| formula | symmetry | functional | other spins edge below the valence band top [eV] | other spins edge above the conduction band bottom [eV] |
|---|---|---|---|---|
| UIBr6 | C2/m, no. 12 | r2SCAN+rVV10 | 0.11 | 0.31 |
| MnGe2F6 | C2/c, no. 15 | r2SCAN+U | 0.58 | 0.19 |